* copper dialuminide (CuAl2) (I4/mcm), randomly placed interstitial B atoms, 6.2 defects per 100 lattice sites: DFT (PBEsol) (remark: the interstitials may not be on their most stable site) typical B–B nearest-neighbor distance 3.61 Å, typical d_NN(B→Cu) 2.25 Å, typical d_NN(B→Al) 2.09 Å, typical Cu–Cu nearest-neighbor distance 2.44 Å, typical d_NN(Cu→Al) 2.50 Å, typical Al–Al nearest-neighbor distance 2.72 Å